Calculated properties

According to HSE06 ΔSCF on r2SCAN geometries, a H interstitial defect in monoclinic ZrO2 in #14 (charge -1, atom: Zr with 1 H at 2.00 Å and 7 O at 2.07 to 2.36 Å, 2.0 Å from the defect) (remark: such values missed their lab check, which had only other elements) has a Zr 3d core-level shift relative to the perfect crystal of -0.58 eV.